First-principles data

Zr2PtS6 (zirconium platinum sulfide) (space group P-3m1, No. 164) was studied in r²SCAN+rVV10, where its electron effective mass equals 0.63 m_e.
Within DFT-PBEsol, In5BAs6 (space group Pm) (+1% biaxial strain in the (001) plane) is found to have a reflectance at 589 nm of 40.01 %, a refractive index at 589 nm of 3.933, an extinction coefficient at 589 nm of 1.375, a refractive index at 193 nm of 0.995 and an extinction coefficient at 193 nm of 2.357.
NaBaP (sodium barium phosphide) (space group F-43m, No. 216) was studied in PET-OMAD-S (machine-learned potential), where its shear modulus (Hill average) equals 5.09 GPa, its Young's modulus (Hill average) equals 14.38 GPa, its elastic constant C11 equals 45.18 GPa, its elastic constant C12 equals 18.48 GPa, its elastic constant C44 equals 2.31 GPa and its Poisson's ratio (Hill average) equals 0.412.
Within HSE06+BSE, NaBa4Ta3O12 (sodium barium tantalum oxide) (space group Im-3m, No. 229) ([110], [001] shear strain component = +4.5%) is found to have a binding energy of the lowest direct exciton of 0.623 eV, an energy of the lowest bright exciton of 4.030 eV and a refractive index at 589 nm with excitons of 2.214.